Computed values

formula & case & functional & result \\
\hline
2×1-reconstructed clean Si(001) & reaction Si3H8(g) → Si3H7* + H* (dissociative adsorption) at the two atoms of one dimer (bare Si and bare Si), lateral cell area of 2.36 nm² & r²SCAN+rVV10 & ΔZPE‡ (transition state minus adsorbed state) 0.00 eV; ΔZPE of the transition state relative to the separated reactants 0.00 eV; change in the pre-reaction adsorption energy on including ZPE 0.00 eV; ΔE_ZPE of the product state, referenced to the separated reactants 0.04 eV \\
hydroxylated α-cristobalite SiO2(101) with 4.9 single silanols per nm² & reaction O-Hf(NEt2)3* → O-Hf(NEt2)(NEtCHMe)* + HNEt2 (hydrogen transfer between ligands; following O-H* + Hf(NEt2)4 → O-Hf(NEt2)3* + HNEt2; the grafted Hf is bonded to one O and one OH of the surface), lateral cell area of 1.63 nm² & r²SCAN+rVV10 & ΔZPE‡ -0.14 eV \\